Calculations on Sn2SbAs (R-3m) with r2SCAN+rVV10 yield a density of 6.95 g/cc, an energy above the convex hull of competing phases of 28 meV per atom, a cohesive energy of 3.22 eV/atom and a DOS at E_F of 0.32 per eV per atom.

With GGA-PBEsol, we obtain for B2Ir2Pr (Fddd) a thermal pressure coefficient at 300 K (PBEsol) of 3.42 MPa/K and a PBEsol magnitude of the mean linear thermal expansivity at T = 300 K of 5.7 10⁻⁶/K.

As measured, Sb2Se3 (Pnma) has a band gap of 1.2 eV (300 K). With HSE06+D3, we obtain for Sb2Se3 (P-3m1) a calculated band-gap energy of 0.22 eV.

With HSE, we obtain for Ba4Hf3O12Po (R-3) a calculated band-gap energy of 4.57 eV.

Calculations on Au4CaLi2 (I4/mmm) with GGA-PBE yield a net magnetization of 0.00 μB/atom.

Calculations on BaIPb (P4/nmm) with r2SCAN, for the best-conducting or the mean polarisation yield an E_pl of the lowest plasmon mode (best-conducting or average polarization) of 2.58 eV.

Calculations on BrCl4Cs (C2/m) with evGW0 yield a calculated band-gap energy of 5.18 eV.

With r²SCAN, we obtain for H2Nb2SbTe3 (Pm) a heat of formation of -0.38 eV/atom.